Calculations on the reaction Mo(NH2)I4* → Mo(NH2)I3* + I* on Mo/N-terminated β-Mo2N(001) with optB88-vdW//rev-vdW-DF2 (remark: this method puts whole depositions too far uphill; close to its periodic image, so may depend on the cell's size; the program warned about an electronic state) yield a ΔE$_{r}$ (each adsorbed species calculated separately) of -1.20 eV.
With optB88-vdW//rev-vdW-DF2, we obtain for the reaction Pt(MeCp)(CH3)3* → Pt(cyclo[C(CH2)CHCHCHCH])(CH3)3* + H* on Pt(111) (remark: this method puts whole depositions too far uphill; an adsorbate's ring lies on the surface, and has nearly left its metal) a ΔE$_{r}$ (each adsorbed species calculated separately) of -1.22 eV.
Calculations on N₂H₄* → NH₂NH* + H* on Ir(211) precovered with 9.1 NH/nm² (1.09 nm² cell) with optB88-vdW//rev-vdW-DF2 (remark: not checked against measurements; the layer rearranges into a higher form than its reference, and a lower one may exist) yield a ΔE$_{r}$ (each adsorbed species calculated separately) of 0.42 eV.
With HSE06-D3(BJ)//r2SCAN+rVV10 with a ωB97M-V cluster correction, we obtain for the etch step (*Ge)GeF3 + HF(g) + HF(g) → *GeH + GeF4(g) + HF(g) (HF breaking the last Ge-Ge back bond, with a second HF as the proton's relay; once the site has reacted with 2 HF) on Ge(111), with one H on each top Ge atom (1.25 nm² cell) (remark: not checked against measurements; may include the relief of strain in an etched pit; other bonds change too; the product probably lies well above its usual form) an energy of the separated products relative to the separated reactants of 1.29 eV.
Calculations on the reaction AlMe3 → AlMe2* + Me* (dissociative adsorption) on rutile TiO$_{2}$ (110) with no adsorbates (1.15 nm² surface cell) with rev-vdW-DF2//r2SCAN+rVV10 (remark: not checked against measurements; other bonds change too; sensitive to the slab's thickness) yield an energy of the product relative to the separated reactants of -1.42 eV.
Calculations on the etch step (*Si)SiI3 → *SiI + SiI2(g) (SiI2 leaving; once the site has reacted with 2 HI) on Si(100)-2×1 with the dangling bond of every dimer atom saturated by one H (1.18 nm² surface cell) with r2SCAN+rVV10 (remark: this method missed its lab check on desorption; may include the relief of strain in an etched pit) yield a ΔE$_{rxn}$ (to separated products) of 1.52 eV and a desorption energy E$_{des}$ of the volatile product of 0.65 eV.
With r2SCAN+rVV10//rev-vdW-DF2, we obtain for the reaction Al(Me-amd)(CH3)* → Al(CH3)* + Me-amd* on Co(0001) (Me-amd: N,N'-dimethylacetamidinate) (remark: this method puts whole depositions too far uphill) a ΔE$_{r}$ (each adsorbed species calculated separately) of 0.18 eV.
Calculations on the surface reaction CH$_{3}$CH$_{2}$OH_ads → CH$_{3}$CHOH_ads + H_ads on Mo(110) with 2.7 × 10¹⁴ cm⁻² of preadsorbed CH$_{2}$CHCH$_{2}$ (surface cell area 1.12 nm²) with r2SCAN+rVV10//rev-vdW-DF2 (remark: not checked against measurements) yield a ΔE$_{r}$ (each adsorbed species calculated separately) of -0.39 eV.
Calculations on the reaction Al(dmap)(CH3)* → Al(dmap)* + CH3* on Al/Ni-terminated NiAl(110) precovered with 3.2 Al(CH3) per nm² (0.94 nm² cell, dmap: 1-dimethylamino-2-propoxide) with RPBE//rev-vdW-DF2 (remark: this method puts whole depositions too far uphill) yield a ΔE$_{r}$ (each adsorbed species calculated separately) of 0.52 eV.
Calculations on the reaction CuH* → Cu* + H* on Al/Cu-terminated θ-CuAl2(101) with r2SCAN+rVV10//rev-vdW-DF2 (remark: this method puts whole depositions too far uphill) yield a ΔE$_{r}$ (each adsorbed species calculated separately) of -0.22 eV.
With RPBE//rev-vdW-DF2, we obtain for NH$_{2}$* decomposition into NH* and H* on rhodium (211) precovered with 9.4 NH nm⁻² (surface cell area 1.07 nm²) (remark: not checked against measurements) a ΔE$_{r}$ (each adsorbed species calculated separately) of 0.95 eV.
Calculations on the reaction Si-H + HCl → Si-Cl + H2 of one molecule with one Si-H bond in Si$_{52}$N$_{56}$H$_{16}$ supercell representing Si-rich amorphous SiN:H with 13 at% H (lowest obtained in a survey of bonds of the same type) with r2SCAN+rVV10 (remark: this method missed its lab check on reaction energies; the glass is a bond-switching model) yield a ΔE$_{rxn}$ (vs. free molecule + empty glass, by-product removed to the gas phase, negative = favourable) of -1.29 eV.